At the PET-OMat-S (machine-learned potential) level, zinc telluride (+1.5% (110) biaxial strain, out-of-plane dimension fixed) shows an E(ε) − E(0) of 3.890 meV/atom and a half-trace of the in-plane stress tensor (compression negative) of 1.351 GPa.